HISS gives Si-site Mn in 3C-carborundum (total spin moment of 3 μB in the 0 charge state and 4 μB in the -1 charge state) (remark: such values missed their lab check) an emission width at 0 K (electron capture at charge 0) of 0.35 eV.
PBE0-D3(BJ) on r2SCAN+rVV10 geometries predicts that the reaction Zn-O + H2 → Zn-H + H-O of one molecule with one Zn-O bond in vitreous ZnSnO3 (at the bond with the most stable TS found) (remark: barely checked against measurements; a learned potential made the glass; probably about 0.2 eV too low, to judge by coupled cluster on molecules; the search is unsure in glasses with a metal; reducing the cations instead may be far more favourable; the molecule may have easier ways to react) has an activation barrier (from the molecule's lowest state beside the bond) of 0.37 eV.
transition-state theory on rev-vdW-DF2 predicts that a single Zn adatom on monolayer h-BN (remark: the same calculation in r2SCAN+rVV10 missed its lab check on barriers; a barrier under about 0.01 eV isn't resolved; the prefactor is assumed, and may be tenfold off; only a scale, as the barrier is under 3 kT) has a rate per path of hopping in the easiest direction (25 °C) of 5.7e+12 s⁻¹, a rate per path of hopping in the easiest direction (100 °C) of 7.3e+12 s⁻¹, a rate per path of hopping in the easiest direction (250 °C) of 1e+13 s⁻¹ and a rate per path of hopping in the easiest direction (400 °C) of 1.4e+13 s⁻¹.
r2SCAN molecular dynamics gives the recoil ejection of AsS from the surface of GaAs(100)-(2×2), ending in As-S pairs (kick along the outward normal to the group AsS as a whole with ligands that it shared with its neighbours, which has 2 As-Ga and 2 S-Ga bonds to the surface and whose As is outermost, 1.28 nm² cell at 0 K, one trajectory after a recoil of 7.787 eV) a force pulling the AsS back (at 15.08 fs) of 3.87 eV/Å, a force pulling the AsS back (at 31.75 fs) of 4.44 eV/Å, a force pulling the AsS back (at 52.81 fs) of 2.91 eV/Å, a force pulling the AsS back (at 78.18 fs) of 1.17 eV/Å, a force pulling the AsS back (at 112.15 fs) of 0.75 eV/Å and a force pulling the AsS back (at 150.37 fs) of 0.25 eV/Å.
harmonic transition-state theory on optB88-vdW//rev-vdW-DF2 predicts that the reaction SiHCl3* → SiCl3* + H* on Si-terminated tetragonal WSi2(112) precovered with 8.0 Cl per nm² (1.24 nm² cell) (remark: the same calculation in rev-vdW-DF2 missed its lab check on clean surfaces' barriers; the surface itself rearranges; the layer rearranges into a lower form than its reference; counts from the reactant's rearranged layer; the top may be too high, as its layer is in a higher form than the reactant's; may include a further rebuilding of the surface; may be too fast, as any rise to the separated fragments isn't counted) has a log10 of the forward rate constant in s⁻¹ (200 °C) of -21.4, a log10 of the forward rate constant in s⁻¹ (300 °C) of -15.6 and a log10 of the forward rate constant in s⁻¹ (400 °C) of -11.5.
r2SCAN ΔSCF on r2SCAN+rVV10 geometries predicts that an O atom (in CH3AlClO3; bonded to 2 O) of the adsorbed product of the step O-AlMeCl* + O3 → O-AlCl(CH2-OOOH)* (earlier: AlMe2Cl monomer binds at O-H and loses Me as CH4) on (101)-oriented α-cristobalite SiO2 with a single-silanol surface concentration of 4.9 × 10¹⁴ cm⁻² (adsorbed at an areal density of 0.61/nm²) (remark: its lab check passed, but had no case like this; the product may have lower forms; less sure, as electrons probably drifted into a level that the hole pulls down) has a core-level O 1s binding energy (from the vacuum level of the adsorbate-free surface, calibrated to one measured line) of 541.01 eV, a core-level O 1s binding-energy shift (relative to the substrate's own line) of 3.03 eV and a final-state (screening) part of the O 1s shift (relative to the substrate's own line) of -0.41 eV.
r2SCAN ΔSCF on r2SCAN+rVV10 geometries gives a surface Ru atom (bonded to O and 9 Ru, and to O of the adsorbate; 1.1 Å below the adsorbate-free surface's top heavy atom) beside the adsorbed product of the step MeOH → OMe* + H* (MeOH dissociates at a bond to H) on (0001) face of ruthenium with 25% of its hcp hollows filled by oxygen in a 2×2 superstructure (adsorbed at an areal density of 0.99/nm²) (remark: the product may have lower forms) a core-level Ru 3d5/2 binding energy (from the Fermi level, calibrated to one measured line) of 280.27 eV, a core-level Ru 3d5/2 binding-energy shift (relative to the substrate's own line) of 0.27 eV, an initial-state part of the Ru 3d5/2 shift (relative to the substrate's own line) of 0.33 eV and a final-state (screening) part of the Ru 3d5/2 shift (relative to the substrate's own line) of -0.06 eV.
r2SCAN+rVV10 predicts that manganese cluster (n = 3) on a monolayer MoSe2 support (most favorable adsorption geometry found, cluster unreacted with the surface) (remark: this method missed its lab check; rests on an intact structure that is metastable against reacting with the surface) has a binding energy per atom against isolated adatoms (positive if bound) of 0.59 eV, an energy to detach one atom as an isolated adatom of 1.15 eV and a binding energy per atom against free atoms (positive if bound) of 1.47 eV.
RPBE on rescaled r2SCAN geometries predicts that an extra F atom in amorphous Ta50C25N25 (in one cell, at the highest saddle of the easiest endless path, with nearby atoms Ta 2.10, Ta 2.16, N 2.23, N 2.25, Ta 2.40, Ta 2.57 Å away, without zero-point energy) (remark: not checked against measurements; a site's energy may be too low, if the glass itself settled; a most stable site has a host atom moved to another place, and a lower one may have been missed; an unconverged hop may be higher; for H in metallic glasses such barriers are mostly above the measured ones; a learned potential made the glass) has an activation energy of diffusion of 3.12 eV.
PBE0-D3(BJ)/SMD//B3LYP-D4 gives GeH(OH)2-SiH3 + NH4⁺/F⁻ (aqueous Ge–Si cleavage, SiGe cluster model) (associative mechanism, 3 additional explicit waters, preformed etchant complex at 1 mol/L) (remark: this method missed its lab check) a Gibbs energy of the reactant complex relative to the separated reactants (25 °C) of 11.2 kJ/mol, a Gibbs energy of the first transition state relative to the separated reactants (Ge-F forms, 25 °C) of 40.0 kJ/mol, a Gibbs energy of the first intermediate relative to the separated reactants (adduct, 25 °C) of 29.6 kJ/mol, a Gibbs energy of the second transition state relative to the separated reactants (Ge-Si breaks, 25 °C) of 135.1 kJ/mol, a Gibbs energy of the second intermediate relative to the separated reactants (with the bond broken and a new group on the center, 25 °C) of 120.0 kJ/mol and a Gibbs energy of the third transition state relative to the separated reactants (H transfer, 25 °C) of 122.5 kJ/mol.
PBE0-D3(BJ)//ωB97X-D3(BJ) predicts that Ir(acac)(CO)2 + HBr → IrH(acac)Br(CO)2 (gas-phase oxidative addition) (acac: acetylacetonate) (remark: the same calculation in ωB97M-V missed its lab check on transition metals' reaction enthalpies; the path may end in a higher isomer of the product) has a reaction enthalpy at 298 K of -60.5 kJ/mol.
r2SCAN meta-GGA predicts that Cu in an interstitial position neighboring Hf-site Zr in monoclinic hafnium dioxide in P2_1/c (charge +1, atom: Zr with 7 O at 2.00 to 2.37 Å and 1 Cu at 2.70 Å, part of the defect) has a Bader charge of Zr (ground state) of 2.62 e.